bare anatase-phase TiO2 (101) substrate, Si atom (bonded to H and 3 N) of intact adsorbed SiH(NMe2)3, coverage 0.86 per nm²
functional: HSE06 ΔSCF on r2SCAN+rVV10 geometries
remark: its lab check passed, but had no case like this; at best metastable, as a reacted form is lower
Si 2p3/2 binding energy (referenced to the vacuum level of the adsorbate-free surface, calibrated to one measured line): 107.34 eV

hydroxylated (-111) face of monoclinic-phase HfO2 bearing 2.3 terminal and 2.3 bridging OH groups per square nanometer, F atom (bonded to Hf of the surface) of intact adsorbed SF4, coverage 0.76 per nm²
functional: HSE06 ΔSCF on r2SCAN+rVV10 geometries
remark: not checked against measurements; partly dissociated, with a bond stretched by over 18%; at best metastable, as a reacted form is lower
F 1s XPS peak shift on the binding-energy scale (zero at F bonded to S in gas-phase SF4, with its heavy neighbor 1.66 Å away): -3.39 eV